First-principles data

Compound & Symmetry & Functional & Result \\
\hline
In2GaP3 & P3m1 & DFT-PBEsol & lattice constant a 4.053 Å; c-axis lattice parameter 9.958 Å; calculated density 4.599 g/cm^3; mean nearest-neighbour (NN) spacing 2.447 Å; mean interatomic distance between indium and its 4 nearest neighbouring atoms 2.518 Å \\
GeSiCSn & P3m1 & WC & electronic density of states near the Fermi level (within about 0.4 eV) 0.093 states/eV per atom \\